According to ωB97X-D3(BJ), an intermediate of the gas-phase ligand exchange Ru(MeCp)2 + Al(CH3)3 → Ru(MeCp)(CH3) + Al(MeCp)(CH3)2 (singlet, with both the reactant and the product bonds) has a Ru-C internuclear distance for the bond broken in going from reactants to products of 2.26 angstrom, a bond order (Mayer) of the Ru–C bond broken on going from reactants to products of 1.00, an Al-C internuclear distance for the bond broken in going from reactants to products of 2.10 angstrom, a bond order (Mayer) of the Al–C bond broken on going from reactants to products of 0.61, a ruthenium–carbon distance for the bond that the reaction forms of 2.24 angstrom and a Mayer bond order of the new Ru–C bond made by the reaction of 0.52.